First-principles data

crystal, system, functional, remark, energy relative to F on the surface [eV]
subsurface F interstitial in Mo(100), "fluorine overlayer of 10.1 atoms/nm² (8 per cell), most loosely bound atom at its most stable interstitial site within a depth of 2.15 Å, others left adsorbed", rev-vdW-DF2, this method missed its lab check on pure metals, 4.36